First-principles data

Task: estimate the r2SCAN+rVV10 result for Pb2UO5 [P21/c].
Answer: ΔH$_{f}$ -2.3 eV/atom